{"compound": "AcCl2F", "space_group": "P6_3/mmc", "method": "r²SCAN+rVV10", "calculated energy band gap [eV]": 5.22}
{"compound": "MoAl3", "space_group": "C2/m", "method": "GGA-PBE", "formation enthalpy [eV atom⁻¹]": -0.31}